{"compound": "γ''-NbNi3", "space_group": "I4/mmm", "system": "+1% uniaxial strain along [110], other dimensions held", "method": "PET-OMat-S (machine-learned potential)", "frequency of the lowest Γ-point optical mode (negative values denote imaginary frequencies) [1/cm]": 170.4}
{"compound": "Ca2Zn2GeSn", "space_group": "P-6m2", "system": "on the lattice of Sr2Zn2GeSn", "method": "DFT-HSE06", "frequency of the lowest Γ-point optical mode (negative values denote imaginary frequencies) [1/cm]": 51.23}
{"compound": "SrAgSCl", "space_group": "P4/nmm", "method": "PET-OMAD-S (machine-learned potential)", "frequency of the lowest Γ-point optical mode (negative values denote imaginary frequencies) [1/cm]": 41.52}
{"compound": "Cd4SSe2Te", "space_group": "R3m", "method": "MACE-MPA-0 (machine-learned potential)", "frequency of the lowest Γ-point optical mode (negative values denote imaginary frequencies) [1/cm]": 26.11}
{"compound": "Ca4Bi6O13", "space_group": "Amm2", "system": "pressurized to 10 GPa", "method": "DFT-r2SCAN", "frequency of the lowest Γ-point optical mode (negative values denote imaginary frequencies) [1/cm]": 56.90}
{"compound": "TlBiS2", "space_group": "R-3m", "method": "DFT-r2SCAN", "frequency of the lowest Γ-point optical mode (negative values denote imaginary frequencies) [1/cm]": 39.18}
{"compound": "PdAl2", "space_group": "Fm-3m", "system": "+2.25% shear deformation between [110] and [001]", "method": "DFT-PBEsol", "frequency of the lowest Γ-point optical mode (negative values denote imaginary frequencies) [1/cm]": 239.0}
{"compound": "As4Se4Br3Cl", "space_group": "Cm", "system": "on the lattice of Sb4Se4Br3Cl", "method": "rVV10", "frequency of the lowest Γ-point optical mode (negative values denote imaginary frequencies) [1/cm]": -42.17}
{"compound": "Cs2Cd2SSe2", "space_group": "C2/m", "system": "(100)-plane biaxial strain: +1%", "method": "DFT-r2SCAN", "frequency of the lowest Γ-point optical mode (negative values denote imaginary frequencies) [1/cm]": 30.11}
{"compound": "CuAg2Al", "space_group": "I4/mmm", "method": "DFT-r2SCAN", "frequency of the lowest Γ-point optical mode (negative values denote imaginary frequencies) [1/cm]": 82.11}
{"compound": "AuCu3Zn4", "space_group": "P4/mmm", "system": "+4.5% shear deformation between [100] and [001]", "method": "DFT-PBEsol", "frequency of the lowest Γ-point optical mode (negative values denote imaginary frequencies) [1/cm]": 79.41}
{"compound": "FeB2 (iron diboride)", "space_group": "Pnma", "system": "pressurized to 10 GPa", "method": "DFT-r2SCAN", "frequency of the lowest Γ-point optical mode (negative values denote imaginary frequencies) [1/cm]": 262.1, "average lattice thermal conductivity at 300 K [W/m·K]": 63.61, "isotropic average of the lattice thermal conductivity tensor at 300 K in the absence of isotopic disorder [W/m·K]": 66.80}